## MnP-type NiSi, V(Ni)–Mn(Ni) center, in the lowest form on its migration path
DFT-r2SCAN results
remark: not checked against measurements
local magnetic moment on the solute atom: 1.7 μ_B
change in total magnetic moment due to the defect: 1.6 μ_B